compound	symmetry	method	remark	formation energy [eV per atom]
CuTiS2	P-3m1	r2SCAN	-	-1.07
Fe3NiB2	Fmm2	LDA	doubtful: it includes the strain energy of another functional's geometry	-0.39
TiTeO4	Cmmm	MACE-MPA-0 (machine-learned potential)	-	-2.06
Tl2PbSnIBr5	Pmmm	PBEsol	-	-0.79